Mg2In (P-62m), on the lattice of Mg2Ge
functional: optB88-vdW
N(E) within ~0.2 eV of EF: 0.481 states/eV per atom

Na2ThAs2 (#164)
functional: HSE06 hybrid DFT
lattice constant a: 4.474 Å
length of lattice vector c: 7.592 Å
density: 5.399 g cm⁻³
average nearest-neighbor distance ⟨dNN⟩: 2.919 Å
min. Na–1NN distance: 2.894 Å
first-shell Na bond distance (max.): 3.179 Å

Ca3WO6 (#12), ε_[100] = -1.5%, uniaxial
functional: AK13
average ε∞: 3.824
zero-frequency electronic refractive index (directional average): 1.955

Si7C (#25), in the unit cell of Ge7C
functional: GFN1-xTB (tight binding)
remark: without LO-TO splitting
highest phonon wavenumber at q = 0 (without LO–TO splitting): 512 cm^-1

Sn2NbTe2 (#139)
functional: HSE06+D3(BJ)
remark: without LO-TO splitting
highest phonon wavenumber at q = 0 (without LO–TO splitting): 199 cm^-1

NaAuC2 (#12)
functional: DFT (PBEsol)
atomic volume: 17.9 Å^3/atom

Mg5CdTe6 (#157)
functional: r2SCAN meta-GGA
E_f: -0.98 eV/atom

LiH2PO3S (Cm)
functional: MACE-MPA-0 (machine-learned potential)
E_f: -1.57 eV/atom